First-principles data

interstitial O in amorphous InGaZnO4, at a site where it rests at charge 0 as a peroxide ion, with O bonded to Ga at 1.91 Å, In at 2.63 Å, and O bonded to In at 2.17 Å, In at 2.24 Å / DD-PBE0 (remark: a learned potential made the glass; not checked against measurements, and a related check on crystals missed; a single hole may be bound too weakly; one site in one model; includes a lasting rearrangement of the glass; a lower form of another sort isn't counted) / acceptor level (0/1-) below E_c 0.87 eV / double acceptor level (1-/2-) below E_c 2.05 eV / acceptor level (0/1-) above E_v 2.47 eV / double acceptor level (1-/2-) above E_v 1.29 eV
alpha-cristobalite SiO2 (101) surface, single silanol coverage 4.9 /nm², reaction O-SiH2I* + O3 → O-SiHI(OOOH)* (oxidant's insertion; following O-H* + SiH2I2 → O-SiH2I* + HI; the grafted Si is bonded to one O of the surface), 1.63 nm² surface cell / transition-state theory on r2SCAN+rVV10 (remark: not checked against measurements; one determinant describes ozone poorly) / log10 of the surface reaction rate constant in s⁻¹, starting from the adsorbed state, at 300 °C 10.9 / log10 of the surface reaction rate constant in s⁻¹, starting from the adsorbed state, at 400 °C 11.1
monoclinic hafnia, nearest-neighbor N_O–Sr_Hf pair, charge +3, at a 3-fold site of O, C1 symmetry, local vibrational mode: the highest of 2, mainly a stretch of O-N / PBEsol at r2SCAN's lattice (remark: its lab check passed, but had no case like this) / vibrational frequency in the harmonic approximation 1319 cm-1
c-silicon, point defect Tc_Si, charge 0, spin 1/2, about D2d symmetry, nucleus: Tc with 4 Si at 2.37 Å, part of the defect and with the most spin / DD-PBE0 on HSE06 geometries / spin-up minus spin-down electron count in the atom's Voronoi cell 0.861 electrons
the reaction Ru(PhEt)(chd)* → Ru(chd)* + PhEt* on Ru(0001) precovered with 1.3 PhEt per nm², 1.59 nm² cell, PhEt: ethylbenzene, chd: 1,3-cyclohexadiene / optB88-vdW//rev-vdW-DF2 (remark: the same calculation in rev-vdW-DF2 missed its lab check on clean surfaces' barriers; the saddle is mainly another motion than the bond's breaking) / energy barrier for the surface reaction from the adsorbed initial state 1.07 eV
the reaction CH4* → CH3* + H* on Mo(110) precovered with 7.1 CH3 per nm², 1.12 nm² cell / harmonic transition-state theory on rev-vdW-DF2 (remark: this method missed its lab check on clean surfaces' barriers; the layer rearranges into a higher form than its reference, and a lower one may exist) / log10 of the forward rate constant in s⁻¹ at 200 °C -0.8 / log10 of the forward rate constant in s⁻¹ at 300 °C 1.0 / log10 of the forward rate constant in s⁻¹ at 400 °C 2.3 / base-10 logarithm of the per-site reverse rate constant in s⁻¹ at 300 °C and unit coverages 4.1 / log10 γ (reaction probability per gas-phase collision with the surface, no blocking by the layer, 300 °C) -10.9